First-principles data

Boltzmann equation in r²SCAN+rVV10, with Al's mass set to 85.7 run on AgCuAl2S4 in I-42m, temperature: 300, mass of: Al, mass: 85.7 finished: directionally averaged κL at 300 K from the r2SCAN phonon BTE with one element's mass altered = 3.01 W/(m K), r2SCAN Boltzmann-transport lattice thermal conductivity κl along the best-conducting direction at 300 K after mass substitution on one element = 3.46 W/(m K), smallest principal component of the lattice thermal conductivity tensor at 300 K from the Boltzmann transport equation with r²SCAN and a modified mass for one element = 2.11 W/(m K), κ_lat anisotropy ratio (max/min) at 300 K from the r2SCAN phonon BTE with mass substitution on a single element = 1.64, isotopically pure average lattice thermal conductivity at 300 K (r2SCAN, BTE, one element's mass changed) = 3.02 W/(m K), mean relative phonon linewidth at 300 K (BTE, r2SCAN, one element's mass changed) = 2.51 %
Boltzmann equation in r²SCAN, with S's mass set to 127.6 run on Cs₂S₂ (dicesium disulfide) in Immm, orthorhombic, temperature: 300, mass of: S, mass: 127.6 finished: directionally averaged κL at 300 K from the r2SCAN phonon BTE with one element's mass altered = 0.93 W/(m K), r2SCAN Boltzmann-transport lattice thermal conductivity κl along the best-conducting direction at 300 K after mass substitution on one element = 1.35 W/(m K), smallest principal component of the lattice thermal conductivity tensor at 300 K from the Boltzmann transport equation with r²SCAN and a modified mass for one element = 0.70 W/(m K), κ_lat anisotropy ratio (max/min) at 300 K from the r2SCAN phonon BTE with mass substitution on a single element = 1.93, isotopically pure average lattice thermal conductivity at 300 K (r2SCAN, BTE, one element's mass changed) = 0.93 W/(m K), mean relative phonon linewidth at 300 K (BTE, r2SCAN, one element's mass changed) = 5.56 %
Boltzmann equation in r²SCAN+rVV10, with Ge's mass set to 40.1 run on Sc₂GeTe₄ in C2/m, monoclinic, temperature: 300, mass of: Ge, mass: 40.1 finished: directionally averaged κL at 300 K from the r2SCAN phonon BTE with one element's mass altered = 1.66 W/(m K), r2SCAN Boltzmann-transport lattice thermal conductivity κl along the best-conducting direction at 300 K after mass substitution on one element = 2.25 W/(m K), smallest principal component of the lattice thermal conductivity tensor at 300 K from the Boltzmann transport equation with r²SCAN and a modified mass for one element = 1.25 W/(m K), κ_lat anisotropy ratio (max/min) at 300 K from the r2SCAN phonon BTE with mass substitution on a single element = 1.80, isotopically pure average lattice thermal conductivity at 300 K (r2SCAN, BTE, one element's mass changed) = 1.67 W/(m K), mean relative phonon linewidth at 300 K (BTE, r2SCAN, one element's mass changed) = 4.27 %
Boltzmann equation in r²SCAN, with Lu's mass set to 138.9 run on LaLu₃S₆ in P2₁/m, monoclinic, temperature: 300, mass of: Lu, mass: 138.9 finished: directionally averaged κL at 300 K from the r2SCAN phonon BTE with one element's mass altered = 3.57 W/(m K), r2SCAN Boltzmann-transport lattice thermal conductivity κl along the best-conducting direction at 300 K after mass substitution on one element = 4.54 W/(m K), smallest principal component of the lattice thermal conductivity tensor at 300 K from the Boltzmann transport equation with r²SCAN and a modified mass for one element = 2.56 W/(m K), κ_lat anisotropy ratio (max/min) at 300 K from the r2SCAN phonon BTE with mass substitution on a single element = 1.77, isotopically pure average lattice thermal conductivity at 300 K (r2SCAN, BTE, one element's mass changed) = 3.57 W/(m K), mean relative phonon linewidth at 300 K (BTE, r2SCAN, one element's mass changed) = 1.64 %
Boltzmann equation in r²SCAN+rVV10, with Cu's mass set to 6.9 run on Cu₂SiSe₃ in Cc, monoclinic, temperature: 300, mass of: Cu, mass: 6.9 finished: directionally averaged κL at 300 K from the r2SCAN phonon BTE with one element's mass altered = 11.01 W/(m K), r2SCAN Boltzmann-transport lattice thermal conductivity κl along the best-conducting direction at 300 K after mass substitution on one element = 11.51 W/(m K), smallest principal component of the lattice thermal conductivity tensor at 300 K from the Boltzmann transport equation with r²SCAN and a modified mass for one element = 10.70 W/(m K), κ_lat anisotropy ratio (max/min) at 300 K from the r2SCAN phonon BTE with mass substitution on a single element = 1.08, isotopically pure average lattice thermal conductivity at 300 K (r2SCAN, BTE, one element's mass changed) = 11.45 W/(m K), mean relative phonon linewidth at 300 K (BTE, r2SCAN, one element's mass changed) = 1.86 %
Boltzmann equation in r²SCAN, with Ga's mass set to 27 run on GaAl2N3 in Cmc21, temperature: 300, mass of: Ga, mass: 27.0 finished: directionally averaged κL at 300 K from the r2SCAN phonon BTE with one element's mass altered = 245.47 W/(m K), r2SCAN Boltzmann-transport lattice thermal conductivity κl along the best-conducting direction at 300 K after mass substitution on one element = 255.84 W/(m K), smallest principal component of the lattice thermal conductivity tensor at 300 K from the Boltzmann transport equation with r²SCAN and a modified mass for one element = 238.50 W/(m K), κ_lat anisotropy ratio (max/min) at 300 K from the r2SCAN phonon BTE with mass substitution on a single element = 1.07, isotopically pure average lattice thermal conductivity at 300 K (r2SCAN, BTE, one element's mass changed) = 250.16 W/(m K), mean relative phonon linewidth at 300 K (BTE, r2SCAN, one element's mass changed) = 0.21 %
Boltzmann equation in r²SCAN+rVV10, with Ag's mass set to 27 run on Li₃AgS₂ in Ibam, orthorhombic, temperature: 300, mass of: Ag, mass: 27.0 finished: directionally averaged κL at 300 K from the r2SCAN phonon BTE with one element's mass altered = 3.71 W/(m K), r2SCAN Boltzmann-transport lattice thermal conductivity κl along the best-conducting direction at 300 K after mass substitution on one element = 3.94 W/(m K), smallest principal component of the lattice thermal conductivity tensor at 300 K from the Boltzmann transport equation with r²SCAN and a modified mass for one element = 3.48 W/(m K), κ_lat anisotropy ratio (max/min) at 300 K from the r2SCAN phonon BTE with mass substitution on a single element = 1.13, isotopically pure average lattice thermal conductivity at 300 K (r2SCAN, BTE, one element's mass changed) = 3.75 W/(m K), mean relative phonon linewidth at 300 K (BTE, r2SCAN, one element's mass changed) = 3.16 %
Boltzmann equation in r²SCAN, with Na's mass set to 137.3 run on NaP₄N₇ in C2/c, monoclinic, temperature: 300, mass of: Na, mass: 137.3 finished: directionally averaged κL at 300 K from the r2SCAN phonon BTE with one element's mass altered = 13.01 W/(m K), isotopically pure average lattice thermal conductivity at 300 K (r2SCAN, BTE, one element's mass changed) = 13.03 W/(m K), mean relative phonon linewidth at 300 K (BTE, r2SCAN, one element's mass changed) = 0.89 %, relative coherence contribution to the lattice thermal conductivity at 300 K (BTE, r2SCAN, one element's mass changed) = 3.77 %, Γ_4ph/Γ_total of heat-carrying phonons at 300 K (r2SCAN, BTE, mass of one element changed) = 7.5 %, phonon mean free path at 50% cumulative lattice thermal conductivity at 300 K (BTE, r2SCAN, one element's mass changed) = 17.5 nm
Boltzmann equation in r²SCAN, with Cd's mass set to 200.6 run on Cd₃BeTe₄ in P4̄3m, cubic, temperature: 300, mass of: Cd, mass: 200.6 finished: directionally averaged κL at 300 K from the r2SCAN phonon BTE with one element's mass altered = 3.61 W/(m K), r2SCAN Boltzmann-transport lattice thermal conductivity κl along the best-conducting direction at 300 K after mass substitution on one element = 3.61 W/(m K), smallest principal component of the lattice thermal conductivity tensor at 300 K from the Boltzmann transport equation with r²SCAN and a modified mass for one element = 3.61 W/(m K), κ_lat anisotropy ratio (max/min) at 300 K from the r2SCAN phonon BTE with mass substitution on a single element = 1.00, isotopically pure average lattice thermal conductivity at 300 K (r2SCAN, BTE, one element's mass changed) = 3.69 W/(m K), mean relative phonon linewidth at 300 K (BTE, r2SCAN, one element's mass changed) = 1.41 %
Boltzmann equation in r²SCAN, with Sb's mass set to 31 run on LiBaSb in P6₃/mmc, hexagonal, temperature: 300, mass of: Sb, mass: 31.0 finished: directionally averaged κL at 300 K from the r2SCAN phonon BTE with one element's mass altered = 3.74 W/(m K), r2SCAN Boltzmann-transport lattice thermal conductivity κl along the best-conducting direction at 300 K after mass substitution on one element = 4.07 W/(m K), smallest principal component of the lattice thermal conductivity tensor at 300 K from the Boltzmann transport equation with r²SCAN and a modified mass for one element = 3.07 W/(m K), κ_lat anisotropy ratio (max/min) at 300 K from the r2SCAN phonon BTE with mass substitution on a single element = 1.32, isotopically pure average lattice thermal conductivity at 300 K (r2SCAN, BTE, one element's mass changed) = 3.80 W/(m K), mean relative phonon linewidth at 300 K (BTE, r2SCAN, one element's mass changed) = 2.27 %
Boltzmann equation in r²SCAN, with Ca's mass set to 24.3 run on Ca₄Bi₂O₉ in P3̄c1, trigonal, temperature: 300, grain: 20, mass of: Ca, mass: 24.3 finished: directionally averaged κL at 300 K from the r2SCAN phonon BTE with one element's mass altered = 6.00 W/(m K), r2SCAN Boltzmann-transport lattice thermal conductivity κl along the best-conducting direction at 300 K after mass substitution on one element = 6.31 W/(m K), smallest principal component of the lattice thermal conductivity tensor at 300 K from the Boltzmann transport equation with r²SCAN and a modified mass for one element = 5.40 W/(m K), κ_lat anisotropy ratio (max/min) at 300 K from the r2SCAN phonon BTE with mass substitution on a single element = 1.17, isotopically pure average lattice thermal conductivity at 300 K (r2SCAN, BTE, one element's mass changed) = 6.05 W/(m K), mean relative phonon linewidth at 300 K (BTE, r2SCAN, one element's mass changed) = 1.76 %
Boltzmann equation in r²SCAN, with Pt's mass set to 106.4 run on fluorite-type PtGa₂, temperature: 300, mass of: Pt, mass: 106.4 (remark: without scattering by electrons; metallic, and in good metals electrons carry most of the heat; the lattice part leaves out scattering by electrons, so may be too high) finished: directionally averaged κL at 300 K from the r2SCAN phonon BTE with one element's mass altered = 4.91 W/(m K), r2SCAN Boltzmann-transport lattice thermal conductivity κl along the best-conducting direction at 300 K after mass substitution on one element = 4.91 W/(m K), smallest principal component of the lattice thermal conductivity tensor at 300 K from the Boltzmann transport equation with r²SCAN and a modified mass for one element = 4.91 W/(m K), κ_lat anisotropy ratio (max/min) at 300 K from the r2SCAN phonon BTE with mass substitution on a single element = 1.00, isotopically pure average lattice thermal conductivity at 300 K (r2SCAN, BTE, one element's mass changed) = 4.93 W/(m K), BTE-calculated LTC along the a axis at 300 K using r2SCAN with one element assigned a different mass = 4.91 W/(m K)
Boltzmann equation in r²SCAN+rVV10, with Se's mass set to 127.6 run on ZnAlSbSe in R3m, temperature: 300, mass of: Se, mass: 127.6 finished: directionally averaged κL at 300 K from the r2SCAN phonon BTE with one element's mass altered = 8.53 W/(m K), r2SCAN Boltzmann-transport lattice thermal conductivity κl along the best-conducting direction at 300 K after mass substitution on one element = 9.65 W/(m K), smallest principal component of the lattice thermal conductivity tensor at 300 K from the Boltzmann transport equation with r²SCAN and a modified mass for one element = 7.96 W/(m K), κ_lat anisotropy ratio (max/min) at 300 K from the r2SCAN phonon BTE with mass substitution on a single element = 1.21, isotopically pure average lattice thermal conductivity at 300 K (r2SCAN, BTE, one element's mass changed) = 8.68 W/(m K), mean relative phonon linewidth at 300 K (BTE, r2SCAN, one element's mass changed) = 1.47 %
Boltzmann equation in r²SCAN+rVV10, with As's mass set to 121.8 run on In₅SnAs₃Te in P1, triclinic, temperature: 300, mass of: As, mass: 121.8 (remark: without scattering by electrons) finished: directionally averaged κL at 300 K from the r2SCAN phonon BTE with one element's mass altered = 6.32 W/(m K), r2SCAN Boltzmann-transport lattice thermal conductivity κl along the best-conducting direction at 300 K after mass substitution on one element = 6.51 W/(m K), smallest principal component of the lattice thermal conductivity tensor at 300 K from the Boltzmann transport equation with r²SCAN and a modified mass for one element = 6.13 W/(m K), κ_lat anisotropy ratio (max/min) at 300 K from the r2SCAN phonon BTE with mass substitution on a single element = 1.06, isotopically pure average lattice thermal conductivity at 300 K (r2SCAN, BTE, one element's mass changed) = 6.35 W/(m K), BTE-calculated LTC along the a axis at 300 K using r2SCAN with one element assigned a different mass = 6.42 W/(m K)